First-principles data

r²SCAN+rVV10 run on trigonal SiO₂(011̄1) on a Sr₃SiO(010) substrate finished: separation work = 2.02 J m-2, interface dipole (ID) = 1.39 eV
r²SCAN run on antiperovskite PdMn₃N (Pm3̄m) finished: per-axis rms displacement of Mn atoms from equilibrium at 298 K = 0.076 Å, per-axis rms displacement of Pd atoms from equilibrium at 298 K = 0.079 Å, per-axis rms displacement of N atoms from equilibrium at 298 K = 0.069 Å
r²SCAN+rVV10 run on Pd(110)/monolayer MoSSe (S side down) contact finished: change in E_vac after adding the 2D layer = -0.466 eV
HSE06 run on PuBaLiS₃ (P2₁/m) finished: computed band-gap energy = 1.62 eV
r²SCAN with independent particles and G0W0's gap, at long wavelengths run on CuN3 (I41/a), on the r2SCAN structure finished: refractive index = 2.28
r²SCAN with spin–orbit coupling run on W₂CrCuO₈ (C2/c) finished: MCA constant = 0.091 MJ/m³, magnetocrystalline anisotropy energy = 0.074 meV per magnetic atom
r²SCAN+rVV10 run on AuSr₂P₂ (C2/m), 197Au Mössbauer parameters finished: Au quadrupole splitting = 5.46 mm/s, gold electric field gradient (Vzz) = 51.3 ×10²¹ V/m², Au quadrupolar asymmetry parameter ηQ = 0.14
r²SCAN run on TiMn₂Se₄ (Cm) finished: per-axis rms displacement of Mn atoms from equilibrium at 298 K = 0.112 Å, per-axis rms displacement of Ti atoms from equilibrium at 298 K = 0.109 Å, per-axis rms displacement of Se atoms from equilibrium at 298 K = 0.093 Å
r²SCAN with spin–orbit coupling run on AgPd₁₄Mn (P4/mmm) finished: m_orb(Mn) for M ∥ c = 0.014 μ_B, m_orb(Ag) for M ∥ c = 0.001 μ_B, μ_orb of Mn (spins ∥ a) = 0.016 μ_B, μ_orb of Ag (spins ∥ a) = 0.002 μ_B
r²SCAN with HSE06 band edges run on kyanite-type Al₂GeO₅ finished: n-type doping limit (E_CBM − EF) = 1.66 eV
r²SCAN+U run on Tb₂CoS₂O₁₄Te₂ (P1̄), at 300 K finished: lattice component of thermal conductivity (κl) = 2.3 W/(m·K), lattice contribution to thermal conductivity in the isotopically pure limit = 2.3 W/(m·K), lattice thermal conductivity at a crystallite size of 100 nm = 1.8 W/(m·K), thermal diffusivity of the lattice = 1.1 mm²/s, anharmonic phonon line width in % of frequency (heat-capacity-weighted average) = 2.2
r²SCAN run on InScMnTe₃ (Pnma) finished: Néel temperature = 14 K, mean-field estimate of the ordering temperature = 421 K
r²SCAN with HSE06 band edges run on monoclinic aluminum niobate, Ti_Nb finished: charge-state transition level (0/1-) referenced to the VBM = 1.33 eV, charge-state transition level (0/1-) under the CBM = 3.78 eV
r²SCAN shifted to the HSE06 gap run on NpNi₂Na₂S₄ (C2/m) finished: direct-transition absorption coefficient α(589 nm) = 13 per μm
r²SCAN+rVV10 run on TiC₂N₆H₁₂F₆ (C2/m) finished: F rms displacement from equilibrium along a, ⟨u_a²⟩^(1/2), at 298 K = 0.153 Å, r.m.s. amplitude of vibration of fluorine parallel to the b axis at 298 K = 0.174 Å, root-mean-square displacement of fluorine along the c axis at 298 K = 0.197 Å
HSE06 run on Ce₃LiRb₄S₈ (R3̄m) finished: max. abs. magnetic moment per Ce atom (within atomic spheres) = 0.99 μ_B